Computed values

crystal	symmetry	system	functional	remark	result
PtRu$_{3}$Ni$_{2}$Si$_{3}$	Amm2	-	DFT (PBEsol)	-	E$_{form}$ -0.55 eV per atom
HfTiCSi	Pmn2$_{1}$	-	SevenNet-0 (machine-learned potential)	doubtful: it relaxed to a cell whose proportions differ from the given one's by over 8%	wavenumber of the lowest-lying optical phonon at the Brillouin zone centre (negative if imaginary) 80.62 1/cm
sodium thioarsenate (Na$_{3}$AsS$_{4}$)	P$\bar{4}$2$_{1}$c	-	DFT (PBEsol)	-	bulk modulus B$_{0}$ 25 GPa
hexagonal antiperovskite Ba$_{3}$NSb(11$\bar{2}$0) surface	-	thickness t = 7.6 Å	DFT (PBE)	-	E$_{vac}$ − E$_{CBM}$ 2.05 eV
Sc$_{3}$AlInN$_{5}$	Cm	neutral scandium monovacancy (site 3 of 3), 30-atom host supercell	DFT (PBE)	doubtful: the moment doesn't fit the electron count, so bands are partly filled on this k-mesh	theoretical largest E$_{g}$ near the Fermi energy 1.647 eV; theoretical energy gap between occupied and unoccupied states 0.000 eV
rock-salt niobium carbide	Fm$\bar{3}$m	neutral carbon monovacancy, supercell size: 32 atoms, chemical potential limit: Nb-rich	DFT (PBE)	-	E$_{form}$ -1.05 eV
MgPb$_{2}$	P$\bar{6}$m2	gold atom occupying a magnesium lattice site, 25% Au doping	DFT (PBE)	doubtful	N(E) within ~0.4 eV of E$_{F}$ 0.452 states/eV per atom
PdTeSe(11$\bar{2}$0) surface	P3m1	thickness t = 7.9 Å	DFT (PBE)	-	workfunction 4.67 eV